Compound, Case, Theory, Result
wz-ZnO with a cation-site Mg concentration of 50%, "(0001) film, -3% epitaxial strain, one Zn24Mg24O48 SQS supercell", r2SCAN+rVV10, average Born effective charge of Zn perpendicular to the c axis 1.93 e; mean Born dynamical charge of Zn along [0001] or [001] (c axis) 2.05 e; average Born effective charge of Mg perpendicular to the c axis 1.87 e; mean Born dynamical charge of Mg along [0001] or [001] (c axis) 1.92 e; average Born effective charge of O perpendicular to the c axis -1.90 e; mean Born dynamical charge of O along [0001] or [001] (c axis) -1.98 e
monoclinic (P21/c) ZrO2 with Zn on 6.25% of the cation sites and compensating vacancies on 3.12% of the O sites, "stress-free, one quasi-random Zr30Zn2O62 cell", r2SCAN+rVV10, average Z*_Born(Zn) 2.43 e; average Z*_Born(Zr) 5.24 e; average Z*_Born(O) -2.62 e
wz-ZnO with a cation-site Ca concentration of 8.33%, "(0001) film, -1% epitaxial strain, one Zn44Ca4O48 SQS supercell", r2SCAN+rVV10, average Born effective charge of Zn perpendicular to the c axis 2.06 e; mean Born dynamical charge of Zn along [0001] or [001] (c axis) 2.12 e; average Born effective charge of Ca perpendicular to the c axis 2.29 e; mean Born dynamical charge of Ca along [0001] or [001] (c axis) 2.34 e; average Born effective charge of O perpendicular to the c axis -2.08 e; mean Born dynamical charge of O along [0001] or [001] (c axis) -2.14 e